Calculated properties

crystal; space group; case; functional; remark; computed VBM–CBM gap [eV]; observed
TiVO4; P212121; -; HSE06; doubtful; 2.29; -
hexagonal Al3CoSi2Y3; P-62m; +3% [0001]/[1-100] shear strain; r2SCAN; -; 0.00; -
tetragonal Al3As4In2Sb; I-4m2; -; SCAN; -; 0.98; -
chalcopyrite CuGaTe2; -; ε = +1% along [110], all other strain components zero; evGW@r2SCAN; -; 1.10; unstrained CuGaTe2 (chalcopyrite, I-42d): band gap = 1.24 eV (direct)
Ga2AlTe4; P1; -; r2SCAN; -; 0.00; -
trigonal Ge10PbSn5; P3m1; (0001) biaxial strain, ε = +1%; r2SCAN; -; 0.00; -
triclinic Cd2Hg2STe3; P1; -; WC; -; 0.00; -
orthorhombic CSiSnV; Pmm2; -; LDA; -; 0.00; -